{"formula": "amorphous In-Zn mixed oxide with a molar In-to-Zn ratio of 1:2", "case": "In atom (neighbours O at 2.13, 2.13, 2.17, 2.20, 2.25 and 2.35 Å; nearest metal Zn at 3.11 Å; 5.24 Å from the defect) at an O vacancy holding one H (charge 0; as H on metal; the missing O was bonded to 3 Zn; nearest metals Zn at 1.6 Å, Zn at 1.7 Å, Zn at 2.8 Å, Zn at 3.1 Å and In at 3.2 Å)", "xc": "HSE06 on r²SCAN geometries", "remark": "not checked against measurements; a learned potential made the glass; this method's Ga and In couplings were 30 to 70% too small in two measured radicals; the isotropic part lacks core polarization; this form is never the stable one in HSE06", "isotropic hyperfine constant A_iso of ¹¹⁵In [MHz]": 24.2, "smallest-magnitude principal value of the ¹¹⁵In hyperfine tensor [MHz]": 23.5, "¹¹⁵In A-tensor principal value (middle by absolute value) [MHz]": 23.5, "strongest principal hyperfine coupling to the indium-115 nucleus [MHz]": 25.6}
{"formula": "a-InGaZnO4 at a low density of 5.53 g/cm³", "case": "In atom (neighbours O at 2.11, 2.19, 2.21 and 2.38 Å; H at 2.10 Å; nearest metal Ga at 3.03 Å; 1.94 Å from the defect) with the most spin in its sphere at an O vacancy holding one H (charge 0; as H on metal; the missing O was bonded to 2 In and 1 Ga; nearest metals In at 1.9 Å, Ga at 2.0 Å, In at 2.2 Å, Zn at 3.9 Å and Zn at 3.9 Å)", "xc": "r2SCAN meta-GGA", "remark": "not checked against measurements; a learned potential made the glass; this method's Ga and In couplings were 30 to 70% too small in two measured radicals; the isotropic part lacks core polarization; this form is never the stable one in HSE06", "isotropic hyperfine constant A_iso of ¹¹⁵In [MHz]": 2484, "smallest-magnitude principal value of the ¹¹⁵In hyperfine tensor [MHz]": 2418, "¹¹⁵In A-tensor principal value (middle by absolute value) [MHz]": 2425, "strongest principal hyperfine coupling to the indium-115 nucleus [MHz]": 2607}
{"formula": "amorphous multicomponent oxide with In, Ga and Zn cations in a mole ratio of 4:1:1", "case": "In atom (neighbours O at 2.17, 2.19, 2.19, 2.27, 2.29 and 2.33 Å; nearest metal Zn at 2.89 Å; 4.27 Å from the defect) at an O vacancy (charge +1; the missing O was bonded to 3 In; nearest metals In at 1.8 Å, In at 2.3 Å, In at 2.7 Å, In at 3.8 Å and In at 3.9 Å)", "xc": "LAK on r²SCAN geometries", "remark": "not checked against measurements; a learned potential made the glass; it may ionize in a larger cell; the isotropic part lacks core polarization; this form is never the stable one in HSE06", "isotropic hyperfine constant A_iso of ¹¹⁵In [MHz]": 216, "smallest-magnitude principal value of the ¹¹⁵In hyperfine tensor [MHz]": 214, "¹¹⁵In A-tensor principal value (middle by absolute value) [MHz]": 215, "strongest principal hyperfine coupling to the indium-115 nucleus [MHz]": 219}
{"formula": "amorphous multicomponent oxide with In, Ga and Zn cations in a mole ratio of 5:1:6", "case": "In atom (neighbours O at 1.98, 2.10, 2.10, 2.28 and 2.56 Å; nearest metal Ga at 3.08 Å; 2.72 Å from the defect) at an O vacancy holding one H (charge 0; as H on metal; the missing O was bonded to 3 In and 1 Ga; nearest metals In at 2.2 Å, Ga at 2.5 Å, In at 2.7 Å, In at 2.9 Å and Zn at 3.4 Å)", "xc": "r2SCAN meta-GGA", "remark": "not checked against measurements; a learned potential made the glass; it may ionize in a larger cell; this method's Ga and In couplings were 30 to 70% too small in two measured radicals; the isotropic part lacks core polarization; this form is never the stable one in HSE06", "isotropic hyperfine constant A_iso of ¹¹⁵In [MHz]": 91.9, "smallest-magnitude principal value of the ¹¹⁵In hyperfine tensor [MHz]": 90.3, "¹¹⁵In A-tensor principal value (middle by absolute value) [MHz]": 91.0, "strongest principal hyperfine coupling to the indium-115 nucleus [MHz]": 94.5}
{"formula": "amorphous multicomponent oxide with In, Ga and Zn cations in a mole ratio of 1:3:2", "case": "In atom (neighbours O at 2.09, 2.10, 2.12, 2.20 and 2.33 Å; nearest metal Zn at 2.90 Å; 4.74 Å from the defect) at an O vacancy (charge +1; the missing O was bonded to 2 Ga and 1 Zn; nearest metals Ga at 1.6 Å, Zn at 1.9 Å, Ga at 2.5 Å, Ga at 3.0 Å and In at 3.5 Å)", "xc": "r2SCAN meta-GGA", "remark": "not checked against measurements; a learned potential made the glass; it may ionize in a larger cell; this method's Ga and In couplings were 30 to 70% too small in two measured radicals; the isotropic part lacks core polarization; this form is never the stable one in HSE06", "isotropic hyperfine constant A_iso of ¹¹⁵In [MHz]": 377, "smallest-magnitude principal value of the ¹¹⁵In hyperfine tensor [MHz]": 372, "¹¹⁵In A-tensor principal value (middle by absolute value) [MHz]": 373, "strongest principal hyperfine coupling to the indium-115 nucleus [MHz]": 386}
{"formula": "amorphous multicomponent oxide with In, Ga and Zn cations in a mole ratio of 3:1:1", "case": "In atom (neighbours O at 2.10, 2.12, 2.28 and 2.30 Å; nearest metal Ga at 3.22 Å; 2.1 Å from the defect) with the most spin in its sphere at an O vacancy (charge +1; the missing O was bonded to 4 In; nearest metals In at 2.1 Å, In at 2.2 Å, In at 2.6 Å, In at 2.6 Å and In at 3.7 Å)", "xc": "HSE06 on r²SCAN geometries", "remark": "not checked against measurements; a learned potential made the glass; the structure isn't a minimum in HSE06; it may ionize in a larger cell; this method's Ga and In couplings were 30 to 70% too small in two measured radicals; the isotropic part lacks core polarization; this form is never the stable one in HSE06", "isotropic hyperfine constant A_iso of ¹¹⁵In [MHz]": 2593, "smallest-magnitude principal value of the ¹¹⁵In hyperfine tensor [MHz]": 2536, "¹¹⁵In A-tensor principal value (middle by absolute value) [MHz]": 2541, "strongest principal hyperfine coupling to the indium-115 nucleus [MHz]": 2704}
{"formula": "amorphous multicomponent oxide with In, Ga and Zn cations in a mole ratio of 2:1:2", "case": "In atom (neighbours O at 2.06, 2.11, 2.12, 2.14 and 2.18 Å; nearest metal Zn at 3.00 Å; 4.64 Å from the defect) at an O vacancy (charge +1; the missing O was bonded to 3 In and 1 Zn; nearest metals In at 2.0 Å, Zn at 2.1 Å, In at 2.2 Å, In at 2.6 Å and Zn at 3.6 Å)", "xc": "r2SCAN meta-GGA", "remark": "not checked against measurements; a learned potential made the glass; this method's Ga and In couplings were 30 to 70% too small in two measured radicals; the isotropic part lacks core polarization; this form is never the stable one in HSE06", "isotropic hyperfine constant A_iso of ¹¹⁵In [MHz]": 90.9, "smallest-magnitude principal value of the ¹¹⁵In hyperfine tensor [MHz]": 86.4, "¹¹⁵In A-tensor principal value (middle by absolute value) [MHz]": 86.7, "strongest principal hyperfine coupling to the indium-115 nucleus [MHz]": 99.5}
{"formula": "amorphous In-Ga-Zn oxide (In:Ga:Zn = 2:1:3)", "case": "In atom (neighbours O at 2.08, 2.12, 2.18, 2.21, 2.27 and 2.29 Å; nearest metal Zn at 3.11 Å; 3.53 Å from the defect) at an O vacancy (charge +1; the missing O was bonded to 2 In and 2 Zn; nearest metals Zn at 2.0 Å, In at 2.1 Å, In at 2.4 Å, Zn at 2.8 Å and In at 3.4 Å)", "xc": "HSE06 on r²SCAN geometries", "remark": "not checked against measurements; a learned potential made the glass; it may ionize in a larger cell; this method's Ga and In couplings were 30 to 70% too small in two measured radicals; the isotropic part lacks core polarization; this form is never the stable one in HSE06", "isotropic hyperfine constant A_iso of ¹¹⁵In [MHz]": 113, "smallest-magnitude principal value of the ¹¹⁵In hyperfine tensor [MHz]": 112, "¹¹⁵In A-tensor principal value (middle by absolute value) [MHz]": 113, "strongest principal hyperfine coupling to the indium-115 nucleus [MHz]": 114}
{"formula": "amorphous In-Ga-Zn oxide (In:Ga:Zn = 1:2:1)", "case": "In atom (neighbours O at 2.09, 2.09, 2.15, 2.18, 2.24 and 2.34 Å; nearest metal Ga at 2.96 Å; 5.2 Å from the defect) at an O vacancy (charge +1; the missing O was bonded to 1 In and 2 Ga; nearest metals Ga at 1.7 Å, In at 2.7 Å, Ga at 2.9 Å, Ga at 3.0 Å and Zn at 3.1 Å)", "xc": "HSE06 on r²SCAN geometries", "remark": "not checked against measurements; a learned potential made the glass; this method's Ga and In couplings were 30 to 70% too small in two measured radicals; the isotropic part lacks core polarization; this form is never the stable one in HSE06", "isotropic hyperfine constant A_iso of ¹¹⁵In [MHz]": 31.2, "smallest-magnitude principal value of the ¹¹⁵In hyperfine tensor [MHz]": 30.0, "¹¹⁵In A-tensor principal value (middle by absolute value) [MHz]": 30.2, "strongest principal hyperfine coupling to the indium-115 nucleus [MHz]": 33.3}
{"formula": "amorphous In-Zn mixed oxide with a molar In-to-Zn ratio of 1:3", "case": "In atom (neighbours O at 2.19, 2.19, 2.20, 2.21, 2.29 and 2.30 Å; nearest metal Zn at 2.85 Å; 3.41 Å from the defect) at interstitial H (charge 0; as H on metal; nearest metals Zn at 1.9 Å, Zn at 2.2 Å, Zn at 2.7 Å, Zn at 2.7 Å and Zn at 2.9 Å)", "xc": "r2SCAN meta-GGA", "remark": "a learned potential made the glass; this method's Ga and In couplings were 30 to 70% too small in two measured radicals; the isotropic part lacks core polarization; this form is never the stable one in HSE06", "isotropic hyperfine constant A_iso of ¹¹⁵In [MHz]": -47.3, "smallest-magnitude principal value of the ¹¹⁵In hyperfine tensor [MHz]": -46.3, "¹¹⁵In A-tensor principal value (middle by absolute value) [MHz]": -47.3, "strongest principal hyperfine coupling to the indium-115 nucleus [MHz]": -48.2}
{"formula": "amorphous multicomponent oxide with In, Ga and Zn cations in a mole ratio of 1:1:2", "case": "In atom (neighbours O at 2.09, 2.12, 2.20, 2.28 and 2.40 Å; nearest metal Zn at 3.21 Å; 2.24 Å from the defect) at an O vacancy (charge +1; the missing O was bonded to 2 In and 1 Ga; nearest metals Ga at 1.8 Å, In at 2.2 Å, In at 2.2 Å, Ga at 3.3 Å and Ga at 3.5 Å)", "xc": "LAK on r²SCAN geometries", "remark": "not checked against measurements; a learned potential made the glass; it may ionize in a larger cell; the isotropic part lacks core polarization; this form is never the stable one in HSE06", "isotropic hyperfine constant A_iso of ¹¹⁵In [MHz]": 768, "smallest-magnitude principal value of the ¹¹⁵In hyperfine tensor [MHz]": 734, "¹¹⁵In A-tensor principal value (middle by absolute value) [MHz]": 740, "strongest principal hyperfine coupling to the indium-115 nucleus [MHz]": 828}
{"formula": "amorphous multicomponent oxide with In, Ga and Zn cations in a mole ratio of 2:3:1", "case": "In atom (neighbours O at 2.07, 2.07, 2.16, 2.19 and 2.26 Å; nearest metal Ga at 3.02 Å; 2.3 Å from the defect) at an O vacancy (charge +1; the missing O was bonded to 1 In and 2 Ga; nearest metals Ga at 1.8 Å, In at 2.3 Å, Ga at 2.6 Å, Ga at 3.4 Å and Ga at 3.8 Å)", "xc": "LAK on r²SCAN geometries", "remark": "not checked against measurements; a learned potential made the glass; the isotropic part lacks core polarization; this form is never the stable one in HSE06", "isotropic hyperfine constant A_iso of ¹¹⁵In [MHz]": 300, "smallest-magnitude principal value of the ¹¹⁵In hyperfine tensor [MHz]": 287, "¹¹⁵In A-tensor principal value (middle by absolute value) [MHz]": 289, "strongest principal hyperfine coupling to the indium-115 nucleus [MHz]": 322}
{"formula": "amorphous In-Ga-Zn oxide (In:Ga:Zn = 1:1:4)", "case": "In atom (neighbours O at 2.02, 2.05 and 2.07 Å; nearest metal Zn at 3.10 Å; 1.91 Å from the defect) with the most spin in its sphere at an O vacancy (charge +1; the missing O was bonded to 1 In and 2 Zn; nearest metals Zn at 1.8 Å, In at 1.9 Å, Zn at 1.9 Å, Zn at 2.9 Å and In at 3.0 Å)", "xc": "LAK on r²SCAN geometries", "remark": "not checked against measurements; a learned potential made the glass; the isotropic part lacks core polarization; this form is never the stable one in HSE06", "isotropic hyperfine constant A_iso of ¹¹⁵In [MHz]": 1149, "smallest-magnitude principal value of the ¹¹⁵In hyperfine tensor [MHz]": 1077, "¹¹⁵In A-tensor principal value (middle by absolute value) [MHz]": 1078, "strongest principal hyperfine coupling to the indium-115 nucleus [MHz]": 1292}
{"formula": "amorphous multicomponent oxide with In, Ga and Zn cations in a mole ratio of 1:3:6", "case": "In atom (neighbours O at 2.07, 2.16, 2.29 and 2.63 Å; nearest metal Zn at 3.20 Å; 2.04 Å from the defect) with the most spin in its sphere at an O vacancy (charge +1; the missing O was bonded to 1 In and 2 Zn; nearest metals In at 2.0 Å, Zn at 2.5 Å, Zn at 2.9 Å, Zn at 2.9 Å and Zn at 3.0 Å)", "xc": "LAK on r²SCAN geometries", "remark": "not checked against measurements; a learned potential made the glass; it may ionize in a larger cell; the isotropic part lacks core polarization; this form is never the stable one in HSE06", "isotropic hyperfine constant A_iso of ¹¹⁵In [MHz]": 5866, "smallest-magnitude principal value of the ¹¹⁵In hyperfine tensor [MHz]": 5784, "¹¹⁵In A-tensor principal value (middle by absolute value) [MHz]": 5789, "strongest principal hyperfine coupling to the indium-115 nucleus [MHz]": 6025}
{"formula": "amorphous In-Ga-Zn oxide (In:Ga:Zn = 1:4:1)", "case": "In atom (neighbours O at 2.03, 2.16 and 2.25 Å; nearest metal Ga at 2.83 Å; 2.94 Å from the defect) with the most spin in its sphere at an O vacancy holding one H (charge 0; as H on metal; the missing O was bonded to 3 Ga; nearest metals Ga at 1.8 Å, Ga at 2.0 Å, Ga at 2.3 Å, In at 2.9 Å and Zn at 3.1 Å)", "xc": "LAK on r²SCAN geometries", "remark": "not checked against measurements; a learned potential made the glass; the structure isn't a minimum in HSE06; the isotropic part lacks core polarization; this form is never the stable one in HSE06", "isotropic hyperfine constant A_iso of ¹¹⁵In [MHz]": 5092, "smallest-magnitude principal value of the ¹¹⁵In hyperfine tensor [MHz]": 5003, "¹¹⁵In A-tensor principal value (middle by absolute value) [MHz]": 5006, "strongest principal hyperfine coupling to the indium-115 nucleus [MHz]": 5269}
{"formula": "amorphous In-Zn mixed oxide with a molar In-to-Zn ratio of 2:1", "case": "In atom (neighbours O at 2.10, 2.11, 2.21, 2.25 and 2.35 Å; nearest metal Zn at 3.09 Å; 2.03 Å from the defect) at an O vacancy holding one H (charge 0; as H on metal; the missing O was bonded to 3 In; nearest metals In at 2.0 Å, In at 2.0 Å, In at 2.7 Å, In at 3.4 Å and In at 3.5 Å)", "xc": "LAK on r²SCAN geometries", "remark": "not checked against measurements; a learned potential made the glass; it may ionize in a larger cell; the isotropic part lacks core polarization; this form is never the stable one in HSE06", "isotropic hyperfine constant A_iso of ¹¹⁵In [MHz]": 606, "smallest-magnitude principal value of the ¹¹⁵In hyperfine tensor [MHz]": 575, "¹¹⁵In A-tensor principal value (middle by absolute value) [MHz]": 578, "strongest principal hyperfine coupling to the indium-115 nucleus [MHz]": 665}
{"formula": "amorphous In-Ga oxide (In:Ga = 1:5)", "case": "In atom (neighbours O at 2.07, 2.12, 2.16, 2.26, 2.29 and 2.52 Å; nearest metal Ga at 2.90 Å; 4.47 Å from the defect) at an O vacancy (charge +1; the missing O was bonded to 3 Ga; nearest metals Ga at 1.6 Å, Ga at 1.8 Å, Ga at 2.1 Å, Ga at 3.2 Å and Ga at 3.9 Å)", "xc": "LAK on r²SCAN geometries", "remark": "not checked against measurements; a learned potential made the glass; the isotropic part lacks core polarization; this form is never the stable one in HSE06", "isotropic hyperfine constant A_iso of ¹¹⁵In [MHz]": 35.6, "smallest-magnitude principal value of the ¹¹⁵In hyperfine tensor [MHz]": 33.5, "¹¹⁵In A-tensor principal value (middle by absolute value) [MHz]": 34.2, "strongest principal hyperfine coupling to the indium-115 nucleus [MHz]": 39.2}
{"formula": "amorphous In-Ga-Zn oxide (In:Ga:Zn = 4:2:3)", "case": "In atom (neighbours O at 2.13, 2.15, 2.16, 2.18, 2.37 and 2.39 Å; nearest metal Zn at 3.19 Å; 4.53 Å from the defect) at interstitial H (charge 0; as H on metal; nearest metals Zn at 1.8 Å, In at 2.0 Å, Zn at 3.1 Å, In at 3.1 Å and Zn at 3.1 Å)", "xc": "LAK on r²SCAN geometries", "remark": "a learned potential made the glass; the structure isn't a minimum in HSE06; the isotropic part lacks core polarization; this form is never the stable one in HSE06", "isotropic hyperfine constant A_iso of ¹¹⁵In [MHz]": -87.0, "smallest-magnitude principal value of the ¹¹⁵In hyperfine tensor [MHz]": -84.0, "¹¹⁵In A-tensor principal value (middle by absolute value) [MHz]": -88.0, "strongest principal hyperfine coupling to the indium-115 nucleus [MHz]": -89.0}
{"formula": "amorphous In-Zn oxide (In:Zn = 1:5)", "case": "In atom (neighbours O at 2.08, 2.12, 2.15, 2.17, 2.33 and 2.46 Å; nearest metal Zn at 2.97 Å; 5.21 Å from the defect) at an O vacancy (charge +1; the missing O was bonded to 4 Zn; nearest metals Zn at 1.8 Å, Zn at 1.9 Å, Zn at 2.0 Å, Zn at 2.5 Å and Zn at 3.2 Å)", "xc": "r2SCAN meta-GGA", "remark": "not checked against measurements; a learned potential made the glass; this method's Ga and In couplings were 30 to 70% too small in two measured radicals; the isotropic part lacks core polarization; this form is never the stable one in HSE06", "isotropic hyperfine constant A_iso of ¹¹⁵In [MHz]": 21.7, "smallest-magnitude principal value of the ¹¹⁵In hyperfine tensor [MHz]": 19.6, "¹¹⁵In A-tensor principal value (middle by absolute value) [MHz]": 19.8, "strongest principal hyperfine coupling to the indium-115 nucleus [MHz]": 25.8}
{"formula": "amorphous In-Ga-Zn oxide (In:Ga:Zn = 10:1:1)", "case": "In atom (neighbours O at 2.11, 2.12, 2.13 and 2.15 Å; nearest metal In at 3.32 Å; 2.16 Å from the defect) with the most spin in its sphere at an O vacancy (charge +1; the missing O was bonded to 4 In; nearest metals In at 2.2 Å, In at 2.3 Å, In at 2.4 Å and In at 2.7 Å)", "xc": "HSE06 on r²SCAN geometries", "remark": "not checked against measurements; a learned potential made the glass; it may ionize in a larger cell; this method's Ga and In couplings were 30 to 70% too small in two measured radicals; the isotropic part lacks core polarization; this form is never the stable one in HSE06", "isotropic hyperfine constant A_iso of ¹¹⁵In [MHz]": 2160, "smallest-magnitude principal value of the ¹¹⁵In hyperfine tensor [MHz]": 2107, "¹¹⁵In A-tensor principal value (middle by absolute value) [MHz]": 2110, "strongest principal hyperfine coupling to the indium-115 nucleus [MHz]": 2263}
{"formula": "amorphous multicomponent oxide with In, Ga and Zn cations in a mole ratio of 5:1:3", "case": "In atom (neighbours O at 2.01, 2.11, 2.15, 2.20 and 2.28 Å; nearest metal In at 3.30 Å; 4.87 Å from the defect) at an O vacancy (charge +1; the missing O was bonded to 2 In, 1 Ga and 1 Zn; nearest metals In at 2.1 Å, Zn at 2.3 Å, In at 2.6 Å, In at 3.2 Å and Ga at 3.2 Å)", "xc": "r2SCAN meta-GGA", "remark": "not checked against measurements; a learned potential made the glass; it may ionize in a larger cell; this method's Ga and In couplings were 30 to 70% too small in two measured radicals; the isotropic part lacks core polarization; this form is never the stable one in HSE06", "isotropic hyperfine constant A_iso of ¹¹⁵In [MHz]": 102, "smallest-magnitude principal value of the ¹¹⁵In hyperfine tensor [MHz]": 100, "¹¹⁵In A-tensor principal value (middle by absolute value) [MHz]": 100, "strongest principal hyperfine coupling to the indium-115 nucleus [MHz]": 106}